hydroxylated bixbyite Y2O3(111) surface with 3.1 bridging OH groups per nm², Cl atom (bonded to 3 Y of the surface) of reacted SiMe3Cl (split into C3H9Si (on O) and Cl (on Y)), coverage 0.52 per nm²
functional: r2SCAN+rVV10
remark: other products may be lower
smallest r(Cl–Y) to a substrate atom: 2.95 angstrom
Cl-Y bond length to surface (max): 2.99 angstrom
vertical offset Δz from the highest non-H atom of the pre-adsorption surface: 0.4 angstrom